Simulation summary

## tetragonal MnFeNi4Si2 (space group P4/mmm, no. 123)
r²SCAN results
remark: doubtful
volume: 11 Å³ per atom

## tetragonal CePt4 (space group I4/mmm, no. 139)
optPBE-vdW results
volume: 19 Å³ per atom

## rhombohedral Sb3Te2 (space group R-3m, no. 166)
PBEsol results
volume: 30 Å³ per atom

## tetragonal MoPdCo2Ge2 (space group P4mm, no. 99)
r²SCAN results
volume: 13 Å³ per atom

## SrZnIn2Sn (space group I4mm)
PBEsol results
volume: 26 Å³ per atom

## tetragonal Zr2Mn2Co2SnPb (space group P-4m2, no. 115), 1 + 1 superlattice
PBEsol results
remark: not the ground state; doubtful: the cells may be in different spin or electronic states, so their differences needn't come from the stated change
volume: 16 Å³ per atom

## tetragonal Ga2SSe2 (space group I41md, no. 109)
PET-OMat-S (machine-learned potential) results
volume: 29 Å³ per atom

## trigonal TaSeS (space group P3m1, no. 156), 3 + 3 superlattice
r2SCAN+D3(BJ) results
volume: 21 Å³ per atom